When hexagonal LiO (biaxial ε$_∥$ = -3%, (10-10) plane) is calculated with DFT-HSE06, the electron band mass is 0.90 m0.

When orthorhombic PbGe$_{10}$C$_3$ (Imm2, no. 44) is calculated with DFT-PBEsol (remark: doubtful), the electronic DOS in a window of about ±0.4 eV centered on the Fermi energy is 0.293 states/eV per atom.